First-principles data

P6/mmm YSi2(11-20) on Pbam Pb3O4(110) was studied in r2SCAN+rVV10 (remark: this method failed a lab check: work of separation), where its work of separation equals 1.30 J/m².
F-43m TiNiSn(110) on F-43m ZnTe(110) was studied in r2SCAN+rVV10, where its work of separation equals 2.01 J/m², its shortest distance across equals 2.53 Å and its interface dipole equals 0.19 eV.
Ibam SiS2(010) on P-4m2 AlInP2(001) [zincblende (100)] was studied in r2SCAN+rVV10, where its work of separation equals 0.32 J/m², its shortest distance across equals 3.13 Å and its interface dipole equals -0.69 eV.